formula  symmetry  case  theory  remark  result
TaNbCo4  P-6m2  -  r²SCAN+rVV10  -  electronic density of states near the Fermi level (within about 0.4 eV) 1.197 states/eV per atom; DOS spin polarization near EF -15.68 %; maximum site-projected spin moment 1.734 μ_B
Ca2HfIr3  P6_3/mmc  -  DFT-PBEsol  -  min. optical phonon freq. at Γ (imag. as negative) 65.83 cm⁻¹
SrY2O4  Fd-3m  -  MACE-MPA-0 (machine-learned potential)  -  bulk modulus B 105 GPa
CaNiGe  P4/nmm  -  vdW-DF2  -  electronic density of states near the Fermi level (within about 0.4 eV) 0.834 states/eV per atom
LaOH (11-20) surface  R-3m  6.0 Å film  DFT-PBEsol  -  IP 3.71 eV
Ti2Al  P-62m  neutral missing Ti atom (V_Ti) (next to 6 Al and 6 Ti), 36-atom cell, Al-rich  SevenNet-l3i5 (machine-learned potential)  -  formation energy E_f 1.22 eV
HgB2C8N8  P-3m1  2D sheet, 1 layer  HSE06+D3  -  CBM depth below vacuum 4.24 eV
Sr6SeTe5  C2/m  -  DFT-PBEsol  doubtful  conduction-band effective mass 0.34 m₀